Computed values

[ωB97M-V/C-PCM//B3LYP-D4] Cd-Se bond breaking by acid hydrolysis (H₃O⁺, aqueous) in the Cd(OH)(H₂O)₂-SeH cluster model of CdSe, 3 additional explicit water molecules, 1 M etchant, hydrolysis (remark: this method missed its lab check; a structure keeps a stray imaginary mode; includes the metal's uptake of water; the metal may hold too few waters): Gibbs energy of the transition state relative to the separated reactants (2 Cd-O bonds form and Cd-Se breaks, 25 °C) = -18.4 kJ/mol
[LC-ωPBE-D3(BJ)/SMD//B3LYP-D4] the aqueous oxidation of the Ge-H bond of GeH(GeH3)2-H (a cluster model of germanium) by Br2, 3 further explicit waters, etchant at 1 mol/L, one-step oxidation (remark: this method missed its lab check; no saddle was found, so a constrained structure stands in for it): Gibbs energy of the transition state relative to the separated reactants (Ge-Br forms, H-Br forms, Ge-H breaks and Br-Br breaks, 25 °C) = 25.9 kJ/mol
[ωB97M-V/SMD//B3LYP-D4] aqueous oxidation of the Ge-Ge bond of GeH3-GeH3 (a cluster model of germanium) by H2O2, etchant conc. 1 M, single-step oxidation, 3 added explicit H₂O (remark: this method missed its lab check): Gibbs energy of the transition state relative to the separated reactants (2 Ge-O bonds form, Ge-Ge breaks and O-O breaks, 25 °C) = 171.6 kJ/mol
[ωB97M-V/SMD//B3LYP-D4] oxidation of a model Si(100) site by ClO⁻ in water (Si-Si bond of SiF₂-Si, edge of a Si10 cage with H caps), etchant conc. 1 M, single-step oxidation, 3 added explicit H₂O (remark: this method missed its lab check; in ωB97M-V/SMD it lies below a neighboring minimum, so is no barrier from that side): Gibbs energy of the transition state relative to the separated reactants (2 Si-O bonds form, Si-Si breaks and O-Cl breaks, 25 °C) = 32.1 kJ/mol
[LC-ωPBE-D3(BJ)/SMD//B3LYP-D4] aqueous cleavage of the Zn-O bond of Zn(OH)(H2O)2-OZn(OH)(H2O)2 (a cluster model of an oxide of In, Ga, Zn or Sn, such as IGZO or ITO) by water (helped by NH3), 3 additional explicit water molecules, 1 M etchant, hydrolysis (remark: this method missed its lab check; includes the metal's uptake of water; the metal may hold too few waters; forms with a further bridge, which can be much lower, were left out): Gibbs energy of the transition state relative to the separated reactants (Zn-O breaks, 25 °C) = 23.3 kJ/mol
[DLPNO-CCSD(T)/CBS//B3LYP-D4 plus ωB97M-V/SMD solvation] oxidation of SiH₂(SiH₃)-SiH₃ (a cluster analogue of silicon) at its Si-Si linkage by H₂O₂ plus HCl in aqueous media, +3 explicit H2O, [preassociated etchant] = 1 M, one-step oxidation (remark: this method missed its lab check): Gibbs energy of the transition state relative to the separated reactants (2 Si-O bonds form, Si-Si breaks, O-O breaks and 2 H transfers, 25 °C) = 134.6 kJ/mol